Simulation summary

| Crystal | Case | Functional | Remark | Ta substitution energy, monoclinic TaON in, monoclinic HfO2 out [eV per Ta] | Doping-induced change in the vacuum level difference (dopant-side surface minus opposite surface) [eV] |
|---|---|---|---|---|---|
| m-HfO2 (001) slab in vacuum (P21/c, 6 cation layers) | 2 × 1 lateral supercell, no passivation, Ta_Hf ×1 and N_O ×1 per 53 Å² cell, dopants in the second cation plane | LDA on r2SCAN+rVV10 geometries | not checked against measurements | 0.470 | -0.21 |